First-principles data

At the r2SCAN ΔSCF on r2SCAN+rVV10 geometries level, an O atom (bonded to C, and to Ga of the surface) of intact adsorbed CO2 on clean amorphous InGaZnO4 (θ = 0.86 nm⁻²) (remark: not checked against measurements; one small patch, and a learned potential made the glass; a bond of the surface opens) shows an O 1s core-level shift (CLS) from the line of O bound to C in gas-phase CO2 of -3.41 eV, an initial-state O 1s chemical shift referenced to C-bonded O in the free CO2 molecule of -0.96 eV and a screening contribution to the O 1s binding energy shift with respect to O bound to C in gaseous CO2 of -2.45 eV.

According to r2SCAN-D4//PBE0-D3(BJ), the gas-phase reaction Cu(nacnac)(vtms) → Cu(nacnac) + SiMe3(vinyl) (nacnac: N,N'-dimethyl-2,4-pentanediiminato, vtms: vinyltrimethylsilane) (remark: this method missed its lab check) has a bond dissociation energy at 298 K (as an enthalpy) of 171.9 kJ/mol.